First-principles data

PBE run on NbO6Zr2 (space group Immm), -1.6% biaxial strain in the (001) plane finished: maximum first-shell O–neighbour separation r_max = 2.538 Å, lattice strain perpendicular to the (001) planes = 1.565 %
PBE run on HT-clinoenstatite magnesium metasilicate, +0.5% uniaxial strain along [100] finished: maximum first-shell O–neighbour separation r_max = 1.682 Å, strain averaged over the two transverse directions = -0.151 %
r2SCAN run on O6Si2Zr (space group C222), at 1.5 GPa finished: maximum first-shell O–neighbour separation r_max = 1.613 Å, volume strain ε_V = -1.416 %
PBEsol run on ordered Si0.5Ge0.5O2 (space group Cmmm), -1.5% biaxial strain in the (001) plane finished: maximum first-shell O–neighbour separation r_max = 1.889 Å, lattice strain perpendicular to the (001) planes = 0.915 %
PBEsol run on La2O8SbTa (space group Cm), -1% biaxial strain in the (010) plane finished: maximum first-shell O–neighbour separation r_max = 2.084 Å, lattice strain perpendicular to the (010) planes = 0.516 %
PBEsol run on Y2TaNbO8 (space group C2), -0.75% uniaxial strain along [001] finished: maximum first-shell O–neighbour separation r_max = 1.940 Å, strain averaged over the two transverse directions = 0.245 %
PBE run on MnO4TiZn (space group Imma), +1.5% uniaxial strain along [001] finished: maximum first-shell O–neighbour separation r_max = 2.272 Å, strain averaged over the two transverse directions = -0.520 %
PBEsol run on BST50 (space group Cm), +1.5% biaxial strain in the (001) plane finished: maximum first-shell O–neighbour separation r_max = 2.136 Å, lattice strain perpendicular to the (001) planes = -1.258 %